Computed values

With r2SCAN meta-GGA, we obtain for the Ir-Zn-Ga compound Ir₃ZnGa₂ (#123) a magnetic moment of 0.00 μ_B/atom.
With HSE06 hybrid DFT, we obtain for α-Hg₃S₂Cl₂ a calculated minimum direct energy gap of 3.14 eV. Measurements on it find an optical gap of 3.2 eV.
Calculations on ZnGa2GeO6 (R3) with a calculation of effective masses (r2SCAN on HSE06's structure, without spin-orbit coupling) yield an abs(E_v↑ − E_v↓) of 0.00 eV.
With r2SCAN meta-GGA, we obtain for ThNF (thorium nitride fluoride) (#129) (temperature: 300) a four-phonon contribution to the total scattering rate of heat-carrying phonons at room temperature (BTE, r2SCAN) of 6 % and a phonon mean free path at which the normalized cumulative κ_L reaches 0.5 (BTE with r2SCAN, T = 300 K) of 7.5 nm.
Calculations on gadolinium titanium hydride (GdTi₃H₈) (#221) with r2SCAN meta-GGA yield an E_f of -0.53 eV atom⁻¹.
With r2SCAN meta-GGA, we obtain for TlC2O2 (C2/m) a density of 4.37 g/cm3, an E_hull (compound itself excluded from the hull) of 307 meV per atom and a cohesive energy of 5.23 eV atom⁻¹.
Calculations on antiperovskite rubidium auride oxide with r2SCAN meta-GGA yield a clamped-ion permittivity ε_∞ computed with the r2SCAN functional of 4.98.
Calculations on thallium lanthanum fluoride (TlLaF₄) (#123) with an optimally tuned hybrid with spin-orbit coupling yield a calculated VBM–CBM gap of 6.76 eV.